DFT results

[rev-vdW-DF2] TaCl5 adsorbed on Si-terminated TaSi2(10-12) precovered with 6.5 I per nm², 1.53 nm² surface supercell (remark: the surface itself rearranges; an adsorbed state may be short-lived; the search may have missed a lower arrangement of the layer): longest tantalum-chlorine bond length in the adsorbate = 2.34 Å